When the appearance of F⁺ from gaseous ClF2 under electron impact (co-products: ClF + 2 e⁻) is calculated with B2GP-PLYP-D3(BJ)//ωB97X-D3(BJ) (remark: not checked against measurements), the thermochemical threshold energy at 0 K is 18.06 eV. We ran rev-vdW-DF2 on CH3CHI on acac-precovered Mo(110) (2.3 acac/nm²) (1.75 nm² cell, acac: acetylacetonate) (remark: an adsorbed state may be short-lived) and found that its net Bader charge on the adsorbate is -0.41 e, its work function change on adsorption is -0.14 eV and its highest harmonic wavenumber of the adsorbate is 3051 cm-1. When hexagonal Al-W compound Al5W [P6_322] (J ∥ [11-20] on (0001), single crystal, Fuchs-Sondheimer-type diffuse surfaces with p = 0) is calculated with r2SCAN + a Boltzmann size-effect model (remark: not checked against measurements; its bulk resistivity comes from a calculation that missed its lab check), the thin-film resistivity at 295 K (5 nm thick) is 29.1 μΩ cm, the thin-film resistivity at 295 K (10 nm thick) is 20.2 μΩ cm and the thin-film resistivity at 295 K (20 nm thick) is 15.2 μΩ cm. We ran PBE0-D3(BJ)/SMD//B3LYP-D4 with no outer waters on the aqueous conversion of [Zr(C2H5O7P2)(OH)(H2O)4] (dodecahedral, singlet, ligand bound by 3 phosphoryl O, protonated at alcohol O and phosphoryl O) to [Zr(C2H6O7P2)(OH)2(H2O)2] (octahedral, singlet, ligand bound by 2 phosphoryl O, protonated at alcohol O and phosphoryl O ×2) (balanced by liquid water; ligand, in any protonation state: 1-hydroxyethane-1,1-diphosphonate) (remark: not checked against measurements) and found that its standard Gibbs energy change at 25 °C is -19.4 kJ/mol. We ran HSE on Mn-substituted m-phase Hf0.5Zr0.5O2 (P21/c) with a Mn cation fraction of 6.25% and a compensating O-vacancy fraction of 3.12% (zero stress, one Hf15Zr15Mn2O62 special quasirandom structure (SQS)) and found that its mean static permittivity (at fixed strain) is 17.7, its lowest principal static permittivity (at fixed strain) is 15.4, its middle principal static permittivity (at fixed strain) is 18.5 and its highest principal static permittivity (at fixed strain) is 19.4. When a freestanding (100)-oriented antipolar Pbca HfO2 thin film with a thickness of 6 cation layers (1 O replaced with 1 NH per face per 26 Å² surface unit cell, indices based on a 10.0 × 5.2 × 5.0 Å unit cell) is calculated with r2SCAN+rVV10 (remark: not checked against measurements), the mean bond length of NH bound to 2 cations (at the surface) is 2.13 Å, the mean Bader charge of NH bound to 2 cations (at the surface) is -1.17 e, the mean bond length of O bound to 2 cations (at the surface) is 2.03 Å, the mean Bader charge of O bound to 2 cations (at the surface) is -1.29 e, the mean bond length of O bound to 3 cations (at the surface) is 2.09 Å and the mean Bader charge of O bound to 3 cations (at the surface) is -1.32 e. When one adsorbed nickel atom on the (100) surface of Ni is calculated with RPBE (remark: the same calculation in r2SCAN+rVV10 missed its lab check on barriers), the hopping diffusion barrier in the easiest direction is 0.703 eV and the barrier for exchange with a surface atom is 1.044 eV. When tetragonal (P42/nmc) ZrO2 with Ba on 3.12% of the cation sites and compensating vacancies on 1.56% of the O sites (clamped to the polar phase's (111) plane at -1% biaxial strain, in its own lowest orientation, one quasi-random Zr31BaO63 cell) is calculated with HSE06 on r2SCAN+rVV10 geometries (remark: not checked against measurements), the theoretical band gap (counting any defect levels) is 5.5 eV. We ran HSE06 at r2SCAN's lattice on a H–Cd defect pair (H_i–Cd_Ga) in zinc-blende gallium phosphide [F-43m] (q = 0, C3v) and found that its bond length H-P (at the defect, 64-site cell, one k-point) is 1.395 Å. When the reaction Al(Cp)* → Al* + (Cp)* on Al-terminated θ-CuAl2(001) precovered with 10.9 Al per nm² (in-plane cell area 1.46 nm²) is calculated with rev-vdW-DF2 (remark: this method missed its lab check on clean surfaces' barriers; the surface itself rearranges), the activation barrier from the adsorbed reactant is 0.59 eV. We ran CCSD(T)//ωB97X-D3(BJ) on gas-phase MoO2Br fragmenting into MoOBr and atomic oxygen (remark: not checked against measurements; some of this molecule's thresholds have a large triples correction) and found that its bond dissociation energy at 0 K is 6.33 eV. We ran r²SCAN on an O atom (bonded to 1 In, 1 Ga and 1 Zn; to 2 In, 1 Ga and 1 Zn without the defect; 2.41 Å from the defect) at an O vacancy (charge +2; the missing O was bonded to 2 In and 1 Ga; nearest metals In at 2.2 Å, Ga at 2.5 Å, In at 2.5 Å, Zn at 3.4 Å and In at 3.9 Å) in a-InGaZnO (In:Ga:Zn = 1:1:2) (remark: such values missed their lab check; a learned potential made the glass; includes a lasting rearrangement of the glass) and found that its quadrupole coupling C_Q of ¹⁷O is 4.68 MHz and its field-gradient asymmetry η is 0.07. When gas-phase Ge2H4 fragmenting into GeH2GeH and atomic hydrogen (parent molecule: digermene) is calculated with B2GP-PLYP-D3(BJ)//ωB97X-D3(BJ) (remark: not checked against measurements), the bond dissociation energy at 0 K is 2.80 eV. When an O atom (bonded to 3 In and 1 Ga; 3.27 Å from the defect) at interstitial H (charge -1; as H on metal; nearest metals Ga at 1.6 Å, In at 2.5 Å, In at 2.7 Å, Ga at 3.2 Å and Ga at 3.3 Å) in a-InGaZnO (In:Ga:Zn = 3:2:1) is calculated with r²SCAN (remark: such values missed their lab check; a learned potential made the glass; usually not the lowest form at this charge; includes a lasting rearrangement of the glass; the sign means little, as η is near 1), the quadrupole coupling C_Q of ¹⁷O is 2.01 MHz and the field-gradient asymmetry η is 0.96. We ran HSE on ZrNiBi [F-43m] (r2SCAN structure) and found that its mean Fermi velocity is 6.22 ×10⁵ m/s. We ran ωB97M-V/SMD//B3LYP-D4 with no outer waters on aqueous [MnF4]²⁻ (tetrahedral, sextet) and found that its Wiberg bond order from Mn to F is 0.25. We ran RPBE//rev-vdW-DF2 on ZnCl2 [P42/nmc] (remark: not checked against measurements; has imaginary modes) and found that its energy of formation is -1.1 eV per atom. Measurements on ZnCl2 (phase not stated) find a formation enthalpy of -416 kJ/mol (298 K). We ran RPBE//rev-vdW-DF2 on a (101)-oriented surface of orthorhombic platinum silicide (PtSi) [Pnma] (outer planes as cut: Si/Pt2/Pt/Pt at depths of 0.0/0.2/1.7/1.8 Å, axes: 5.7 × 3.6 × 6.0 Å) (remark: not checked against measurements) and found that its work function is 4.6 eV. Experiment gives PtSi (Pnma) a work function of 4.97 eV. When an O atom (bonded to 2 Ga; 2.78 Å from the defect) at an O vacancy holding one H (charge +1; as H on metal; the missing O was bonded to 3 Ga; nearest metals Ga at 1.9 Å, Ga at 2.4 Å, Ga at 2.6 Å, Ga at 3.0 Å and Zn at 3.3 Å) in amorphous ternary oxide containing gallium and zinc in a mole ratio of 2 to 1 is calculated with r²SCAN (remark: such values missed their lab check; a learned potential made the glass; includes a lasting rearrangement of the glass), the quadrupole coupling C_Q of ¹⁷O is -5.30 MHz and the field-gradient asymmetry η is 0.79. We ran r2SCAN-D4//ωB97X-D3(BJ) on the appearance of Br⁺ from gaseous PBr3 under electron impact (co-products: PBr2 + 2 e⁻) (remark: not checked against measurements) and found that its thermochemical threshold energy at 0 K is 14.38 eV. When Cl⁻ formation from gaseous MgCl(OH) by electron-induced ion-pair dissociation, leaving Mg(OH)⁺ is calculated with r2SCAN-D4//ωB97X-D3(BJ) (remark: not checked against measurements), the thermochemical threshold energy at 0 K is 8.64 eV. When the reaction C6H13S* + H2O → HexSH + OH* at a full inhibitor layer of hexanethiol (bound by HexSH → C6H13S* + ½ H2; 5.7 per nm²) on Ru(0001) (clean surface) (1.57 nm² supercell, gas pressure 10 Pa) is calculated with transition-state theory on optB88-vdW//r2SCAN+rVV10 (remark: r2SCAN+rVV10 missed its lab check on layers' densities and losses; a higher saddle may lie on the way), the Arrhenius activation energy of the reaction from the adsorbed state (250 °C) is 1.12 eV, the log10 of the rate constant of the reaction from the adsorbed state in s⁻¹ (250 °C) is 1.3, the log10 of the reverse rate constant in s⁻¹ (250 °C) is 11.6 and the log10 of the reaction probability per collision (250 °C) is -22.8. We ran scalar-relativistic MP2 on a two-atom system of uncharged Pd and Ba in free space (head-on approach along the lowest potential curve found, at the stated c.m. energy) (remark: not checked against measurements) and found that its distance of closest approach (at 1 eV) is 1.877 Å, its distance of closest approach (at 3 eV) is 1.806 Å, its distance of closest approach (at 10 eV) is 1.657 Å, its distance of closest approach (at 30 eV) is 1.462 Å, its distance of closest approach (at 100 eV) is 1.212 Å and its distance of closest approach (at 300 eV) is 0.981 Å. We ran transition-state theory on r2SCAN+rVV10 on the reaction Si-N + H2 → Si-H + H-N of one molecule with one Si-N bond in amorphous SiN:H containing 20 at.% hydrogen (modeled as Si44N62H26) (one representative bond, d(Si–N) = 1.71 Å, forming ∠Si–N–Si = 117° and 126°, attacked Si bound to 4 N, leaving N to 3 Si) (remark: not checked against measurements; the glass is a bond-switching model; the attacked bond doesn't fully break; no tunnelling or back reaction) and found that its log10 of the prefactor in s⁻¹ (including the zero-point term, 25 °C) is 11.9, its log10 of the rate constant in s⁻¹ (once the molecule is beside the bond, 400 °C) is -7.0, its log10 of the rate per bond in s⁻¹ (in equilibrium with the gas at 1 bar, 400 °C) is -14.0, its log10 of the prefactor in s⁻¹ (including the zero-point term, 400 °C) is 12.0, its log10 of the rate constant in s⁻¹ (once the molecule is beside the bond, 900 °C) is 1.0 and its log10 of the rate per bond in s⁻¹ (in equilibrium with the gas at 1 bar, 900 °C) is -5.3. When CH3NC(CH3)NCH2* dissociation to CH2NC(CH3)NCH2* + H* on Ni-terminated δ-Ni2Si(100) (cell axes ordered b < a < c) is calculated with RPBE//rev-vdW-DF2 (remark: not checked against measurements), the reaction energy (each species adsorbed separately) is 0.89 eV. We ran harmonic transition-state theory on optB88-vdW//rev-vdW-DF2 on the carbon-depositing step CCHCHCHC* → CHCHCHC* + C* on silicon-terminated Mo3Si(110) (remark: the same calculation in rev-vdW-DF2 missed its lab check on barriers; the barrier may be too low, as DFT didn't follow the whole path) and found that its log10 of the forward rate constant in s⁻¹ (200 °C) is -2.7, its log10 of the forward rate constant in s⁻¹ (300 °C) is 0.0, its log10 of the forward rate constant in s⁻¹ (400 °C) is 2.0 and its log10 of the backward rate constant in s⁻¹ (300 °C, per site at unit coverages) is 6.7. We ran r2SCAN+rVV10//rev-vdW-DF2 on the bond-breaking step that turns adsorbed CH3CN into adsorbed CH2CN plus hydrogen adatom on N/Ti-terminated TiN(100) (remark: not checked against measurements) and found that its reaction energy (each species adsorbed separately) is -0.26 eV. When the initially bare InP(110) surface at HCl coverage of 6.1 nm⁻² (surface area of 1.47 nm² per cell) is calculated with r2SCAN+rVV10 (remark: a rebuilt layer, which a real surface needn't reach; from a provisional projection), the mean ICOHP of the intact back bonds to P before the modification (lifted surface In bonded to 2 Cl of the added atoms) is -5.06 eV and the mean ICOHP of the intact back bonds to P after the modification (lifted surface In bonded to 2 Cl of the added atoms) is -4.20 eV. We ran GGA-PBEsol on the band of the umbrella of CH3 bonded to N (3 modes per cell) at the reacting site after the step Ge-H* + Hf(NEtMe)4 → Ge-Hf(NEtMe)3* + HNEtMe on H-saturated Ge(100)-2×1 (two H per dimer, one on each Ge) (in-plane cell area of 1.3 nm²) (remark: not checked against measurements; the product may have lower forms) and found that its infrared intensity (per cell, field normal to the surface) is 4.7 km/mol. When electron-impact dissociative attachment of CH3 gas forming CH2 and H⁻ is calculated with B2GP-PLYP-D3(BJ)//ωB97X-D3(BJ) (remark: not checked against measurements), the thermochemical threshold energy at 0 K is 4.16 eV. We ran r²SCAN on an O atom (bonded to 2 In and 2 Ga; to 1 In and 2 Ga without the defect; 3.10 Å from the defect) at an O vacancy holding one H (charge +1; as H on metal; the missing O was bonded to 2 In and 1 Ga; nearest metals Ga at 1.9 Å, In at 2.2 Å, In at 2.4 Å, Ga at 3.0 Å and Ga at 3.4 Å) in amorphous In-Ga oxide (In:Ga = 1:2) (remark: such values missed their lab check; a learned potential made the glass) and found that its quadrupole coupling C_Q of ¹⁷O is 4.22 MHz and its field-gradient asymmetry η is 0.56. When the reaction HfCpCl3 → Hf(C5H5)Cl2* + Cl* (HfCpCl3 = trichloro(cyclopentadienyl)hafnium) on hydroxylated m-ZrO2(-111) surface (4.5 bridging OH/nm²) (1.33 nm² supercell, gas pressure 10 Pa) is calculated with transition-state theory on r2SCAN+rVV10 (remark: this method missed its lab check on sticking probabilities; includes a rearrangement of the surface; the product can fall back, so it assumes a further step that takes 1 s), the log10 of the net rate per site in s⁻¹, ignoring competing reactions (150 °C) is 2.1, the log10 of the net rate per site in s⁻¹, ignoring competing reactions (250 °C) is 1.7, the log10 of the net rate per site in s⁻¹, ignoring competing reactions (350 °C) is 1.3 and the log10 of the net rate per site in s⁻¹, ignoring competing reactions (450 °C) is 1.0.